Compound; Symmetry; System; Functional; Remark; Result
monoclinic zirconia; -; pair made of O-site Cl and Zr-site Ta (ClO–TaZr), charge -1, spin 1/2, on the O site with 3 Zr at a mean 2.09 Å, about C1 symmetry, nucleus: O with 3 Zr at 2.08 to 2.27 Å and 1 Ta at 2.16 Å, 2.16 Å from the atom with the most spin; PBEsol on HSE06 geometries; this charge is never the stable one; "isotropic ¹⁷O hyperfine constant A_iso 1.12 MHz; anisotropic ¹⁷O hyperfine coupling constant b (A∥ = a + 2b) -3.73 MHz; e²qQ/h for ¹⁷O -1.93 MHz; Voronoi atomic spin population ρ 0.041 electrons"
corundum (alumina); -; pair made of Al-site Ga and Al-site Hf (GaAl–HfAl), charge 0, spin 1/2, about C3 symmetry, nucleus: O with 4 Al at 1.86 to 1.99 Å, 4.95 Å from the atom with the most spin, mean of 3 alike; PBEsol on HSE06 geometries; this charge is never the stable one; "isotropic ¹⁷O hyperfine constant A_iso -5.07 MHz; anisotropic ¹⁷O hyperfine coupling constant b (A∥ = a + 2b) -0.79 MHz; e²qQ/h for ¹⁷O 2.92 MHz; Voronoi atomic spin population ρ 0.005 electrons"
monoclinic hafnium oxide; -; O-site Se (SeO), charge +3, spin 1/2, on the O site with 3 Hf at a mean 2.08 Å, about C1 symmetry, nucleus: O with 4 Hf at 2.15 to 2.32 Å, 2.94 Å from the atom with the most spin; r2SCAN on HSE06 geometries; "this charge is never the stable one; in a test radical the isotropic part was over 25% off the all-electron value"; "isotropic ¹⁷O hyperfine constant A_iso -4.65 MHz; anisotropic ¹⁷O hyperfine coupling constant b (A∥ = a + 2b) -2.66 MHz"
HZO; Pc; Hf-site Co (CoHf), polar orthorhombic phase, Hf and Zr in alternate (001) planes, charge +1, spin 1, about C1 symmetry, nucleus: O with 1 Co at 1.85 Å and 2 Zr at 2.09 to 2.21 Å, 1.85 Å from the atom with the most spin; HSE; "a lower, rearranged state exists; the ground state is unsure"; "isotropic ¹⁷O hyperfine constant A_iso -3.91 MHz; anisotropic ¹⁷O hyperfine coupling constant b (A∥ = a + 2b) -6.68 MHz; e²qQ/h for ¹⁷O -7.00 MHz; EFG asymmetry (Vxx − Vyy)/Vzz 0.42; Voronoi atomic spin population ρ -0.004 electrons; s contribution to the site's PAW-sphere spin magnetisation 0.001 electrons"
cubic yttrium oxide; Ia-3; pair made of Y-site Al and Y-site Ca (AlY–CaY), charge 0, spin 1/2, on the Y site with 6 O at a mean 2.28 Å and the Y site with 6 O at a mean 2.28 Å, about C1 symmetry, nucleus: O with 4 Y at 2.23 to 2.35 Å, 2.81 Å from the atom with the most spin; r2SCAN on HSE06 geometries; "a lower, rearranged state exists; in a test radical the isotropic part was over 25% off the all-electron value"; "isotropic ¹⁷O hyperfine constant A_iso -13.2 MHz; anisotropic ¹⁷O hyperfine coupling constant b (A∥ = a + 2b) -10.3 MHz"
zirconium silicate; I4_1/amd; pair made of Zr-site La and Zr-site La (LaZr–LaZr), charge -1, spin 1/2, about Cs symmetry, nucleus: O with 1 Si at 1.61 Å, 1 Zr at 2.09 Å and 1 La at 2.49 Å, 4.53 Å from the atom with the most spin; HSE; -; "isotropic ¹⁷O hyperfine constant A_iso -4.67 MHz; anisotropic ¹⁷O hyperfine coupling constant b (A∥ = a + 2b) -9.04 MHz; e²qQ/h for ¹⁷O -3.10 MHz; EFG asymmetry (Vxx − Vyy)/Vzz 0.44; Voronoi atomic spin population ρ 0.051 electrons; s contribution to the site's PAW-sphere spin magnetisation 0.001 electrons"
rutile titanium dioxide; -; Ti-site Ru (RuTi), charge 0, spin 1, about D2h symmetry, nucleus: O with 3 Ti at 1.95 to 1.98 Å, 4.08 Å from the atom with the most spin, mean of 8 alike; HSE; -; "isotropic ¹⁷O hyperfine constant A_iso -0.25 MHz; anisotropic ¹⁷O hyperfine coupling constant b (A∥ = a + 2b) -0.30 MHz; e²qQ/h for ¹⁷O 1.71 MHz; EFG asymmetry (Vxx − Vyy)/Vzz 0.87; Voronoi atomic spin population ρ 0.002 electrons; p-orbital spin population in the atom's PAW sphere 0.002 electrons"
tetragonal SrTiO3; I4/mcm; Re on Ti's site, charge +2, spin 1/2, about C1 symmetry, nucleus: O with 1 Re at 1.95 Å, 1 Ti at 2.02 Å and 2 Sr at 2.72 to 2.74 Å, 1.95 Å from the atom with the most spin; r2SCAN on HSE06 geometries; "some of the distortion may be the host's own; in a test radical the isotropic part was over 25% off the all-electron value"; "isotropic ¹⁷O hyperfine constant A_iso -7.05 MHz; anisotropic ¹⁷O hyperfine coupling constant b (A∥ = a + 2b) -9.64 MHz"